First-principles data

* orthorhombic TlAgSr2O4 in Cmmm: r2SCAN meta-GGA density 7.31 g/cm³, energy above competing phases 58 meV/atom, cohesive energy 4.25 eV/atom, states at Fermi level 0.03 per eV per atom
* monoclinic Li4Re5N10 in Cm: r2SCAN meta-GGA density 9.85 g/cm³, energy above competing phases 39 meV/atom, cohesive energy 5.37 eV/atom, states at Fermi level 0.07 per eV per atom
* monoclinic Ta6OsSi2 in C2/c: DFT (PBE) density 14.62 g/cm³, energy above competing phases 73 meV/atom, cohesive energy 7.80 eV/atom, states at Fermi level 0.77 per eV per atom
* orthorhombic Ba3P4 in Fdd2: r2SCAN+rVV10 density 4.26 g/cm³, energy above competing phases -36 meV/atom, cohesive energy 4.17 eV/atom
* monoclinic sodium antimony disulfide in C2/c: r2SCAN meta-GGA density 3.55 g/cm³, energy above competing phases -59 meV/atom [expt.: NaSbS2 (β, NaCl type, high-temperature modification, Fm-3m): density = 3.6 g/cm³ (X-ray density)]
* NiAlP in Pnma: DFT (PBE) density 4.87 g/cm³, energy above competing phases 119 meV/atom, cohesive energy 4.36 eV/atom, states at Fermi level 0.08 per eV per atom
* monoclinic ZnMnWBr7 in C2: r2SCAN+U+rVV10 density 4.81 g/cm³
* tetragonal cerium niobate: DFT (PBE) density 5.85 g/cm³, energy above competing phases -63 meV/atom, cohesive energy 7.04 eV/atom
* tetragonal CrRhPt2 in P4/mmm: DFT (PBE) density 15.60 g/cm³, energy above competing phases -15 meV/atom, cohesive energy 5.45 eV/atom, states at Fermi level 1.22 per eV per atom
* triclinic Rb4MoO4(O2) in P1: r2SCAN+rVV10 density 3.63 g/cm³, energy above competing phases 57 meV/atom, cohesive energy 4.24 eV/atom
* orthorhombic Ni6Se5F in Cmm2: r2SCAN+rVV10 density 6.15 g/cm³, energy above competing phases 256 meV/atom, cohesive energy 3.98 eV/atom, states at Fermi level 0.55 per eV per atom
* trigonal CrTiTe2 in P-3m1: r2SCAN meta-GGA density 6.28 g/cm³, energy above competing phases 107 meV/atom, cohesive energy 3.72 eV/atom, states at Fermi level 0.47 per eV per atom
* orthorhombic KAgS in Pnma: r2SCAN meta-GGA density 3.13 g/cm³, energy above competing phases -35 meV/atom, cohesive energy 3.03 eV/atom
* VRe2B in Cmcm: r2SCAN meta-GGA density 14.99 g/cm³, energy above competing phases 45 meV/atom, cohesive energy 6.90 eV/atom, states at Fermi level 0.31 per eV per atom
* triclinic lithium hydrogen sulfate (LiHSO4) in P1: r2SCAN+rVV10 density 2.47 g/cm³, energy above competing phases 36 meV/atom, cohesive energy 4.26 eV/atom [expt.: LiHSO4 (P21/c): density = 2.123 g/cm³ (286 K)]
* hexagonal RbInSn2Se6 in P63/mcm: r2SCAN+rVV10 density 4.67 g/cm³, energy above competing phases 10 meV/atom, cohesive energy 3.36 eV/atom [expt.: RbInSn2Se6 (trigonal): density = 4.832 g/cm³ (X-ray density)]
* rhombohedral Bi2TeI in R-3m: r2SCAN+D4 density 7.30 g/cm³, energy above competing phases 8 meV/atom, states at Fermi level 0.01 per eV per atom
* monoclinic KSbS2 in C2/c: r2SCAN+rVV10 density 3.26 g/cm³, energy above competing phases -24 meV/atom, cohesive energy 3.34 eV/atom [expt.: density = 3.19 g/cm³ (direct density measurement)]
* rhombohedral Ta2Os2Ga in R-3m: r2SCAN meta-GGA density 17.28 g/cm³, cohesive energy 7.24 eV/atom, states at Fermi level 0.68 per eV per atom
* monoclinic WMo2S4 in C2/m: r2SCAN+rVV10 density 7.55 g/cm³, energy above competing phases 187 meV/atom, cohesive energy 5.33 eV/atom, states at Fermi level 0.53 per eV per atom
* monoclinic BiMnO2(OH) in Cc: BEEF-vdW density 6.14 g/cm³
* tetragonal CaMg2F6 in I4/mmm: r2SCAN meta-GGA density 3.37 g/cm³, energy above competing phases 145 meV/atom, cohesive energy 5.02 eV/atom
* hexagonal LiFeBO3 in P63/m: r2SCAN+U density 3.43 g/cm³, energy above competing phases 67 meV/atom
* monoclinic trititanium pentoxide (Ti3O5) in C2/m: r2SCAN meta-GGA density 4.29 g/cm³, states at Fermi level 0.39 per eV per atom [expt.: density = 4.24 g/cm³ (monoclinic, theoretical density)]
* cubic rubidium hexafluorozirconate (Rb2ZrF6) in Fm-3m: r2SCAN meta-GGA density 3.65 g/cm³, cohesive energy 5.01 eV/atom
* Ba2MnTeO6 in Fm-3m: r2SCAN+U density 6.59 g/cm³, energy above competing phases -52 meV/atom
* tetragonal LaNi2Sn2 in P4/nmm: DFT (PBE) density 7.91 g/cm³, energy above competing phases -18 meV/atom, cohesive energy 4.58 eV/atom, states at Fermi level 0.72 per eV per atom
* rhombohedral Fe9Si3O16 in R3m: r2SCAN+U density 4.89 g/cm³, energy above competing phases 21 meV/atom
* CaSiF6 in Fm-3m: r2SCAN meta-GGA density 2.48 g/cm³, energy above competing phases -60 meV/atom, cohesive energy 5.27 eV/atom [expt.: CaSiF6 (phase not stated): density = 2.66 g/cm³ (291 K)]
* NiPdF4 in I41md: r2SCAN+U density 5.31 g/cm³, energy above competing phases 22 meV/atom
* triclinic BeBCN3 in P1: r2SCAN meta-GGA density 2.19 g/cm³, energy above competing phases -11 meV/atom, cohesive energy 6.20 eV/atom
* triclinic molybdenum trichloride (MoCl3) in P-1: r2SCAN+rVV10 density 3.71 g/cm³, cohesive energy 3.75 eV/atom [expt.: MoCl3 (α, C2/m): density = 3.74 g/cm³]